Calculations on rhombohedral ZnAlF6 (space group R-3, no. 148) with r2SCAN meta-GGA yield an average Bader charge of Zn of 1.73 e, an average Bader charge of Al of 2.64 e and an average Bader charge of F of -0.73 e. With r2SCAN meta-GGA, we obtain for hexagonal La5Sn3I (space group P63/mcm, no. 193) an average Bader charge of La of 1.28 e, an average Bader charge of Sn of -1.86 e and an average Bader charge of I of -0.83 e.